DFT results

- amorphous In2O3, O atom (bonded to 3 In; to 4 In without the defect; 3.70 Å from the defect) at interstitial H (charge -1; as a hydroxyl; nearest metals In at 2.5 Å, In at 2.6 Å, In at 2.7 Å, In at 2.9 Å and In at 3.0 Å): HSE06 on r2SCAN geometries (remark: such values missed their lab check; a learned potential made the glass; it may ionize in a larger cell; metals trap two of the electrons, and in HSE06 such forms are almost never as stable as charge +1; the sign means little, as η is near 1) ¹⁷O C_Q 3.64 MHz
- monoclinic HfO2, niobium–fluorine complex (Nb_Hf–F_i), charge +1, spin 1/2, about C1 symmetry, nucleus: Hf with 7 O at 2.04 to 2.24 Å, 4.23 Å from the atom with the most spin: DD-PBE0 on HSE06 geometries (remark: the isotropic part lacks core polarization) ¹⁷⁷Hf isotropic hyperfine parameter a_iso 10.7 MHz, ¹⁷⁷Hf anisotropic hyperfine parameter b (A∥ = a + 2b) 2.45 MHz